Computed values

Formula & Space group & System & Method & Cutoff frequency for 50% of the phonon heat transport [cm-1] & Cutoff frequency for 90% of the phonon heat transport [cm-1] \\
\hline
half-Heusler DyNiSb & - & evaluated at temperature T = 600 K & r2SCAN & 71 & 143 \\
CsPbPO4 & Pnma, orthorhombic & evaluated at temperature T = 300 K & r2SCAN & 30 & 188 \\
Ca2Ti7O16 & R-3 & at 300 K & r2SCAN & 90 & 284 \\
MgNi2O4 & I41/a & at 600 K & r2SCAN+U & 88 & 222 \\
Sr6CaZr(BO3)6 & R-3, rhombohedral & evaluated at temperature T = 300 K & r2SCAN & 48 & 231 \\
cesium hexachlorocerate(IV) & P-3m1, trigonal & evaluated at temperature T = 300 K & r2SCAN+rVV10 & 33 & 243 \\
LaV3O9 & P2_1/m, monoclinic & evaluated at temperature T = 600 K & r2SCAN & 63 & 607 \\
CoPtIrO6 & P-31c, trigonal & evaluated at temperature T = 600 K & r2SCAN+U & 82 & 188 \\
Zn2(SeO3)F2 & Pnma, orthorhombic & evaluated at temperature T = 300 K & r2SCAN & 54 & 181 \\
AlPoBr & P21/c & at 600 K & r2SCAN+rVV10 & 24 & 252 \\
cubic Cr3B7O13Cl & - & evaluated at temperature T = 300 K & r2SCAN+U & 152 & 701 \\
KBS2O8 & P4/ncc & at 600 K & r2SCAN & 69 & 691 \\
zinc germanium arsenide & P-4m2, tetragonal & evaluated at temperature T = 300 K & r2SCAN & 51 & 112 \\
Co3C & Pnma & at 300 K & r2SCAN & 85 & 195 \\
AgAl3As2Se2 & P-4m2, tetragonal & evaluated at temperature T = 600 K & r2SCAN & 84 & 345 \\
Sr4SeS3 & C2/m & at 300 K & r2SCAN+rVV10 & 60 & 124 \\
In2AlCrO6 & R3, rhombohedral & evaluated at temperature T = 600 K & r2SCAN+U & 72 & 145 \\
rocksalt titanium monocarbide & - & evaluated at temperature T = 300 K & r2SCAN & 208 & 373 \\
monoclinic erbium niobate & - & evaluated at temperature T = 300 K & r2SCAN & 66 & 291 \\
Mg4Te3S & Pmm2, orthorhombic & evaluated at temperature T = 300 K & r2SCAN+rVV10 & 37 & 76 \\
MnFe4SiB2 & I4/mcm, tetragonal & evaluated at temperature T = 300 K & r2SCAN & 106 & 220 \\
CsSmZnTe3 & Cmcm, orthorhombic & evaluated at temperature T = 300 K & r2SCAN+rVV10 & 33 & 84 \\
BaAl4As2O12 & I4/m & at 600 K & r2SCAN & 80 & 321 \\
NiPdV2O8 & P-3m1 & at 600 K & r2SCAN+U & 80 & 278 \\
Sc2TiO5 & Cmc2_1, orthorhombic & evaluated at temperature T = 300 K & r2SCAN & 79 & 249 \\
pentavanadium octasulfide & C2/m, monoclinic & evaluated at temperature T = 600 K & r2SCAN & 68 & 131 \\
Sr2FeAl3O8 & P2_1, monoclinic & evaluated at temperature T = 300 K & r2SCAN+U & 45 & 228 \\
KScO2 & R-3m & at 300 K & r2SCAN & 116 & 286 \\
UTiNb2O10 & Fddd, orthorhombic & evaluated at temperature T = 300 K & r2SCAN & 62 & 336 \\
LiHoW2O8 & P2/c, monoclinic & evaluated at temperature T = 300 K & r2SCAN & 67 & 490 \\
Ca2MnWN4 & Pmn2_1, orthorhombic & evaluated at temperature T = 600 K & r2SCAN & 55 & 155 \\
PdAu2O4 & P4/ncc, tetragonal & evaluated at temperature T = 600 K & r2SCAN & 67 & 153 \\